{"formula": "rhombohedral lanthanum gallium selenide LaGaSe2", "sg": "R-3m, #166", "case": "temperature: 300, bands: hse06, carriers: electrons, doping: 19", "xc": "strained cells' stresses (r2SCAN+rVV10)", "longitudinal elastic constant cl (input to AMSET) [GPa]": 68}
{"formula": "Cd2TeSe", "sg": "R3m", "xc": "strained cells' stresses (r2SCAN)", "longitudinal elastic constant cl (input to AMSET) [GPa]": 64}
{"formula": "orthorhombic magnesium zinc selenide MgZn2Se3", "sg": "Cmc21, #36", "case": "temperature: 900, bands: hse06, carriers: electrons, doping: 19", "xc": "strained cells' stresses (r2SCAN+rVV10)", "longitudinal elastic constant cl (input to AMSET) [GPa]": 93}
{"formula": "monoclinic sodium zirconium sulfide Na2ZrS3", "sg": "C2/m, #12", "xc": "strained cells' stresses (r2SCAN+rVV10)", "longitudinal elastic constant cl (input to AMSET) [GPa]": 94}
{"formula": "stannite-type CuZn2GaS4", "xc": "strained cells' stresses (r2SCAN+rVV10)", "longitudinal elastic constant cl (input to AMSET) [GPa]": 134}
{"formula": "monoclinic lithium tin sulfide Li2SnS3", "sg": "C2/c, #15", "xc": "strained cells' stresses (r2SCAN)", "longitudinal elastic constant cl (input to AMSET) [GPa]": 90}
{"formula": "stillwellite-type BaBAsO5", "xc": "strained cells' stresses (r2SCAN)", "longitudinal elastic constant cl (input to AMSET) [GPa]": 143}
{"formula": "tetragonal zinc beryllium selenide ZnBeSe2", "sg": "I-42d, #122", "xc": "strained cells' stresses (r2SCAN+rVV10)", "longitudinal elastic constant cl (input to AMSET) [GPa]": 130}